Calculated properties

## Hg4O2TeS [Cm]
r²SCAN results
remark: doubtful: the cell and its end members may not have kept one structure
mixing enthalpy with respect to Cm Hg2OS and Cm Hg2OTe: 1.387 meV per atom